Crystal	Space group	Method	Distance to the next valence band [eV]
Pr3Au3Bi4	I-43d	r²SCAN+rVV10	0.00